- MgHg2Se2S (Cmc21), interstitial B: r2SCAN+rVV10 (remark: with one Hg atom pushed out of its site, may include the filling of a band) binding energy of one added B atom -2.32 eV
- monoclinic ZrNb₅C₄ (#12), interstitial boron: DFT (r2SCAN) binding energy of one added B atom 1.71 eV, volume that one added B atom takes up 5.0 Å³, change of the cell's net moment with one B atom added 0.00 μB
- Ba6La2Fe4O15 (Cc), interstitial B: r2SCAN+U binding energy of one added B atom 0.72 eV, volume that one added B atom takes up 25.8 Å³, change of the cell's net moment with one B atom added 1 μB
- monoclinic Ca₂ZnGa₃ (#8), interstitial boron: DFT (r2SCAN) binding energy of one added B atom -1.78 eV, volume that one added B atom takes up 8.4 Å³, change of the cell's net moment with one B atom added 0.00 μB
- orthorhombic Pd₅Al₂Si (#55), interstitial boron: DFT (r2SCAN) binding energy of one added B atom -1.73 eV, volume that one added B atom takes up 14.5 Å³, change of the cell's net moment with one B atom added 0.00 μB
- La4Ni3Rh (Pmm2), interstitial B: DFT (r2SCAN) binding energy of one added B atom -0.35 eV, volume that one added B atom takes up 12.5 Å³, change of the cell's net moment with one B atom added 0.00 μB
- monoclinic Ca₂Pt₆Ge (#12), interstitial boron: DFT (r2SCAN) binding energy of one added B atom 0.02 eV, volume that one added B atom takes up 13.0 Å³, change of the cell's net moment with one B atom added 0.00 μB
- orthorhombic V₄SiC₂ (#63), interstitial boron: DFT (r2SCAN) binding energy of one added B atom -1.77 eV, volume that one added B atom takes up 6.6 Å³, change of the cell's net moment with one B atom added 0.00 μB